Simulation summary

## sodium titanium disulfide in P-3m1, No. 164
DFT-HSE06 results
Hill-averaged shear modulus G_H: 43.24 GPa
Hill Young's modulus E_H: 107.2 GPa
C11: 136.6 GPa
C12: 40.78 GPa
C13: 33.12 GPa
C33: 131.5 GPa

## CsRhS2 in R3m, No. 160
PET-OMAD-S (machine-learned potential) results
Hill-averaged shear modulus G_H: 35.04 GPa
Hill Young's modulus E_H: 89.86 GPa
C11: 129.6 GPa
C12: 50.60 GPa
C13: 39.32 GPa
C33: 106.5 GPa

## ordered Mg0.5Hg0.5S0.25Se0.75 in R3m, No. 160
PET-OMat-S (machine-learned potential) results
Hill-averaged shear modulus G_H: 15.54 GPa
Hill Young's modulus E_H: 41.77 GPa
C11: 69.90 GPa
C12: 34.20 GPa
C13: 29.69 GPa
C33: 73.86 GPa

## Au3CuLa4 in Pmm2, No. 25
PET-OMat-S (machine-learned potential) results
Hill-averaged shear modulus G_H: 11.63 GPa
Hill Young's modulus E_H: 32.69 GPa
Poisson's ratio from the Hill-averaged bulk and shear moduli: 0.406
longitudinal sound velocity v_l (polycrystalline): 2.824 km s⁻¹
polycrystalline transverse sound velocity: 1.125 km s⁻¹
Debye temperature (elastic): 125.9 K

## Hg5S2Te4Zn in Cm, No. 8
PET-OMat-S (machine-learned potential) results
Hill-averaged shear modulus G_H: 14.53 GPa
Hill Young's modulus E_H: 38.78 GPa
Poisson's ratio from the Hill-averaged bulk and shear moduli: 0.334
longitudinal sound velocity v_l (polycrystalline): 2.867 km s⁻¹
polycrystalline transverse sound velocity: 1.432 km s⁻¹
Debye temperature (elastic): 150.5 K

## Mo2Ni7 in C2/m
EAM (force field) results
remark: doubtful: it relaxed to a cell whose proportions differ from the given one's by over 8%
Hill-averaged shear modulus G_H: 60.79 GPa
Hill Young's modulus E_H: 160.7 GPa
Poisson's ratio from the Hill-averaged bulk and shear moduli: 0.322
longitudinal sound velocity v_l (polycrystalline): 5.038 km s⁻¹
polycrystalline transverse sound velocity: 2.582 km s⁻¹
Debye temperature (elastic): 374.1 K

## GeZr3 in Pm-3n, No. 223
PET-OMat-S (machine-learned potential) results
Hill-averaged shear modulus G_H: 32.33 GPa
Hill Young's modulus E_H: 87.38 GPa
C11: 157.2 GPa
C12: 68.25 GPa
C44: 26.06 GPa
Poisson's ratio from the Hill-averaged bulk and shear moduli: 0.351

## AlCo2Zr in Fm-3m, No. 225, on the lattice of ZrCo2Ga
PET-OMat-S (machine-learned potential) results
Hill-averaged shear modulus G_H: 76.00 GPa
Hill Young's modulus E_H: 196.0 GPa
C11: 245.3 GPa
C12: 110.4 GPa
C44: 82.27 GPa
Poisson's ratio from the Hill-averaged bulk and shear moduli: 0.290

## Co3NiPt in R3m, No. 160
PET-OMat-S (machine-learned potential) results
Hill-averaged shear modulus G_H: 99.20 GPa
Hill Young's modulus E_H: 256.4 GPa
C11: 382.7 GPa
C12: 145.7 GPa
C13: 108.8 GPa
C33: 363.7 GPa

## LuGa2 in P6/mmm
PET-MAD-S 1.6 (machine-learned potential) results
remark: doubtful: it relaxed to a cell whose proportions differ from the given one's by over 8%
Hill-averaged shear modulus G_H: 45.01 GPa
Hill Young's modulus E_H: 114.3 GPa
C11: 172.2 GPa
C12: 69.42 GPa
C13: 62.35 GPa
C33: 79.41 GPa

## Sb in C2/m
vdW-DF results
Hill-averaged shear modulus G_H: 12.92 GPa
Hill Young's modulus E_H: 32.61 GPa
experiment: Sb (A7, R-3m): shear modulus 20.7 GPa, Young's modulus 78.5 GPa

## Hg3Zn2Te5 in R3m
Stillinger-Weber (force field) results
Hill-averaged shear modulus G_H: 16.75 GPa
Hill Young's modulus E_H: 44.94 GPa
C11: 75.62 GPa
C12: 37.33 GPa
C13: 32.56 GPa
C33: 69.60 GPa

## In2Rh6SnTi3 in Immm, No. 71
MACE-MPA-0 (machine-learned potential) results
Hill-averaged shear modulus G_H: 73.13 GPa
Hill Young's modulus E_H: 193.2 GPa
Poisson's ratio from the Hill-averaged bulk and shear moduli: 0.321
longitudinal sound velocity v_l (polycrystalline): 5.348 km s⁻¹
polycrystalline transverse sound velocity: 2.747 km s⁻¹
Debye temperature (elastic): 364.7 K

## BaCa2FInO4 in I4/mcm, No. 140
SevenNet-0 (machine-learned potential) results
Hill-averaged shear modulus G_H: 42.22 GPa
Hill Young's modulus E_H: 107.7 GPa
C11: 126.0 GPa
C12: 53.67 GPa
C13: 45.10 GPa
C33: 185.1 GPa

## Co2CuRu2 in I4mm, No. 107
PET-OMat-S (machine-learned potential) results
Hill-averaged shear modulus G_H: 104.7 GPa
Hill Young's modulus E_H: 267.1 GPa
C11: 357.2 GPa
C12: 95.85 GPa
C13: 157.0 GPa
C33: 254.7 GPa

## ordered Zr0.25Ti0.75Te2 in R-3m, No. 166
HSE06+D3(BJ) results
Hill-averaged shear modulus G_H: 21.10 GPa
Hill Young's modulus E_H: 53.09 GPa
C11: 82.52 GPa
C12: 18.91 GPa
C13: 16.96 GPa
C33: 61.56 GPa

## ordered YSc0.5Al0.5N2 in C2/m, No. 12
DFT-PBEsol results
Hill-averaged shear modulus G_H: 114.7 GPa
Hill Young's modulus E_H: 286.0 GPa
Poisson's ratio from the Hill-averaged bulk and shear moduli: 0.247
longitudinal sound velocity v_l (polycrystalline): 8.059 km s⁻¹
polycrystalline transverse sound velocity: 4.670 km s⁻¹

## Al7Ni in I4/mmm, No. 139
MACE-MPA-0 (machine-learned potential) results
Hill-averaged shear modulus G_H: 26.08 GPa
Hill Young's modulus E_H: 71.88 GPa
C11: 144.9 GPa
C12: 74.69 GPa
C13: 75.89 GPa
C33: 142.9 GPa

## K3TaSe3Te in Cmc21
PET-OMat-S (machine-learned potential) results
Hill-averaged shear modulus G_H: 7.86 GPa
Hill Young's modulus E_H: 19.68 GPa
Poisson's ratio from the Hill-averaged bulk and shear moduli: 0.252
longitudinal sound velocity v_l (polycrystalline): 2.490 km s⁻¹
polycrystalline transverse sound velocity: 1.433 km s⁻¹
Debye temperature (elastic): 143.6 K

## CuS2Y in P3m1, No. 156
SevenNet-l3i5 (machine-learned potential) results
Hill-averaged shear modulus G_H: 26.41 GPa
Hill Young's modulus E_H: 71.05 GPa
structural energy difference relative to the C2/m form: 5.74 meV per atom
Poisson's ratio from the Hill-averaged bulk and shear moduli: 0.345
longitudinal sound velocity v_l (polycrystalline): 5.037 km s⁻¹
polycrystalline transverse sound velocity: 2.450 km s⁻¹

## C20H16Cl4Cu4As4 in P-1, No. 2
rVV10 results
Hill-averaged shear modulus G_H: 4.24 GPa
Hill Young's modulus E_H: 11.44 GPa
Poisson's ratio from the Hill-averaged bulk and shear moduli: 0.349

## V2Mn in P-3m1
PET-OMat-S (machine-learned potential) results
Hill-averaged shear modulus G_H: 68.54 GPa
Hill Young's modulus E_H: 185.5 GPa
C11: 294.7 GPa
C12: 155.7 GPa
C13: 180.3 GPa
C33: 275.8 GPa

## Au4In3Y2 in P-3m1, No. 164
PET-OMat-S (machine-learned potential) results
Hill-averaged shear modulus G_H: 17.33 GPa
Hill Young's modulus E_H: 48.21 GPa
C11: 113.3 GPa
C12: 63.28 GPa
C13: 57.15 GPa
C33: 89.42 GPa

## Nb5Pd2 in I4/mmm
MACE-MPA-0 (machine-learned potential) results
Hill-averaged shear modulus G_H: 51.16 GPa
Hill Young's modulus E_H: 140.5 GPa
C11: 260.7 GPa
C12: 164.9 GPa
C13: 135.2 GPa
C33: 272.6 GPa